Calculated properties

- amorphous Al2O3 surface bearing 7.2 OH groups per nm², reaction [C6H6N]* + MoO2Br2 → Br* + [C6H6N]MoO2Br at a full inhibitor layer of aniline (bound by aniline + OH* → C6H6N* + H2O; 4.5 per nm²), cell footprint 1.11 nm²: HSE06-D3(BJ)//r²SCAN+rVV10 (remark: not checked against measurements; from a constrained structure, not a true saddle; one patch of a glass that a learned potential made; the slab has a lower form; the top may be a constrained point on the way into the layer) transition-state energy (relative to the separated reactants) 0.95 eV
- amorphous SiO2 surface bearing 4.1 OH groups per nm², reaction Ru(tmm)(CO)3 → Ru(tmm)(CO)2* + CO (Ru(tmm)(CO)3 = tricarbonyl(trimethylenemethane)ruthenium) at a full inhibitor layer of pivalic acid (bound by tBuCOOH + OH* → C5H9O2* + H2O; 2.8 per nm²), cell footprint 1.45 nm²: ωB97M-V//r²SCAN+rVV10 (remark: not checked against measurements; one patch of a glass that a learned potential made; the slab has a lower form) transition-state energy (relative to the separated reactants) 1.58 eV, activation barrier (from the adsorbed state) 2.31 eV, shift of the transition-state energy by the inhibitor (inhibited less uninhibited surface, each at its best site) 0.74 eV, reaction energy (from the separated reactants to the adsorbed products) 1.25 eV, reaction energy (from the separated reactants to the separated products) 1.21 eV
- pristine W(110), reaction [C4H12NSi]* + Hf(NMe2)4 → NMe2* + [C4H12NSi]Hf(NMe2)3* (Hf(NMe2)4 = tetrakis(dimethylamido)hafnium) at a full inhibitor layer of bis(dimethylamino)dimethylsilane (bound by SiMe2(NMe2)2 → SiC4H12N* + C2H6N*; 1.3 per nm²), cell footprint 1.48 nm²: r²SCAN+rVV10 (remark: not checked against measurements; from a constrained structure, not a true saddle) transition-state energy (relative to the separated reactants) 2.26 eV, activation barrier (from the adsorbed state) 3.03 eV
- bare Ru(0001), reaction Ru(EtCp)2 → C14H17Ru* + H* (by C-H scission; Ru(EtCp)2 = bis(ethylcyclopentadienyl)ruthenium) at a full inhibitor layer of pivalic acid (bound by tBuCOOH → C5H9O2* + ½ H2; 3.8 per nm²), less one molecule per cell,, 1.57 nm² cell: rev-vdW-DF2//r²SCAN+rVV10 (remark: not checked against measurements; a higher saddle may lie on the way; an unconfirmed saddle; the inhibitors move aside, over an unknown barrier) transition-state energy (relative to the separated reactants) 0.56 eV, activation barrier (from the adsorbed state) 1.07 eV, shift of the transition-state energy by the inhibitor (inhibited less uninhibited surface, each at its best site) 2.39 eV
- amorphous Si3N4 with surface densities of 4.3 NH2 and 4.3 NH per nm², reaction [C6H5S]* + MoO2Cl2 → Cl* + [C6H5S]MoO2Cl at a full inhibitor layer of benzenethiol (bound by PhSH + NH2* → C6H5S* + NH3; 3.4 per nm²), cell footprint 1.16 nm²: HSE06-D3(BJ)//r²SCAN+rVV10 (remark: not checked against measurements; its edge-sharing tetrahedra may be unusually reactive; one patch of a glass that a learned potential made; the slab has a lower form) transition-state energy (relative to the separated reactants) 0.88 eV, activation barrier (from the adsorbed state) 1.69 eV, reaction energy (from the separated reactants to the adsorbed products) -0.65 eV, reaction energy (from the separated reactants to the separated products) 0.30 eV
- amorphous HfO2 surface bearing 6.7 OH groups per nm², reaction HfI4 → HfI4* (between the inhibitors) at a full inhibitor layer of (dimethylamino)trimethylsilane (bound by SiMe3(NMe2) + H* → SiC3H9* + C2H7N; 2.5 per nm²), less one molecule per cell,, cell footprint 1.19 nm²: optB88-vdW//r²SCAN+rVV10 (remark: not checked against measurements; a higher saddle may lie on the way; a lower path may exist; one patch of a glass that a learned potential made; the top may be a constrained point on the way into the layer) transition-state energy (relative to the separated reactants) -0.68 eV, activation barrier (from the adsorbed state) 0.58 eV
- pristine Cu(111), reaction Ru(EtCp)2 → Ru(EtCp)* + EtCp* (Ru(EtCp)2 = bis(ethylcyclopentadienyl)ruthenium) at a full inhibitor layer of 1-octanethiol (bound by OctSH → C8H17S* + ½ H2; 6.1 per nm²), less one molecule per cell,, cell footprint 1.48 nm²: r²SCAN+rVV10 (remark: not checked against measurements; from a constrained structure, not a true saddle; the inhibitors move aside, over an unknown barrier) transition-state energy (relative to the separated reactants) 5.66 eV, activation barrier (from the adsorbed state) 6.30 eV, shift of the transition-state energy by the inhibitor (inhibited less uninhibited surface, each at its best site) 5.79 eV
- pristine Mo(110), reaction Mo(CO)6 → Mo(CO)5* + CO* at a full inhibitor layer of hexanethiol (bound by HexSH → C6H13* + S* + ½ H2; 2.6 per nm²), cell footprint 1.54 nm²: rev-vdW-DF2//r²SCAN+rVV10 (remark: not checked against measurements; other bonds change too; the inhibitors move aside, over an unknown barrier; the top may be a constrained point on the way into the layer) transition-state energy (relative to the separated reactants) 0.27 eV, shift of the transition-state energy by the inhibitor (inhibited less uninhibited surface, each at its best site) 4.90 eV